Simulation summary

Crystal & Space group & Functional & Remark & ΔH$_{mix}$ relative to MgZn$_{5}$Se$_{4}$Te$_{2}$ (P31m) and MgHg$_{5}$Se$_{4}$Te$_{2}$ (P31m) [meV per atom] \\
\hline
monoclinic MgZn$_{2}$Hg$_{3}$Se$_{4}$Te$_{2}$ & No. 8 & HSE06 & doubtful: it includes the strain energy of another functional's geometry & 0.389 \\